DFT results

Zr3TiCo3 (space group C2/m) by r²SCAN → Zr 4d PDOS at E_F (states/eV/Zr atom) 0.66, Ti 3d PDOS at E_F (states/eV/Ti atom) 0.47, Co 3d PDOS at E_F (states/eV/Co atom) 0.58
La2Sc2Bi2P (space group I4/mmm) by r2SCAN+rVV10 → EFG V_zz (P) 2.32 ×10²¹ V/m², (V_xx − V_yy)/V_zz at the P site 0.00
SnIrTe (space group P21) by r²SCAN → ∂E_g/∂p 17.4 meV/GPa, theoretical bandgap volume deformation potential α_V -2.00 eV, theoretical derivative of the smallest direct gap with respect to ln V -1.65 eV, B 115 GPa
Y3Ag3ZrTe8 (space group R-3m) by r2SCAN+rVV10 → ∂E_g/∂p -56.2 meV/GPa, theoretical bandgap volume deformation potential α_V 2.64 eV, theoretical derivative of the smallest direct gap with respect to ln V 2.30 eV, B 47.1 GPa